DFT results

| Compound | Space group | System | Theory | Calculated minimum vertical band gap [eV] |
|---|---|---|---|---|
| Cl3F | Cmc21 | - | HSE06+D3 | 4.577 |
| Al3P2As | I-4m2 | under biaxial strain of +1.5% in the (001) plane, other dimensions fixed | GGA-PBEsol | 1.767 |
| Sr4CaSe3S2 | Cm | - | sX-LDA | 3.113 |
| HgMg4STe4 | R3m | lattice fixed to that of Cd4HgSTe4 | Hartree-Fock | 6.481 |
| SnCdCu2Se3Te | Cm | (010) biaxial strain, ε = -1.5% | r²SCAN0 | 1.416 |
| ZnCd2MgTe4 | R3m | - | M06-2X | 4.226 |
| Sr2CN2BrI | Cm | - | DD-r²SCANH | 6.730 |
| HgRb4Sb2 | R-3m | - | GGA-PBEsol | 0.868 |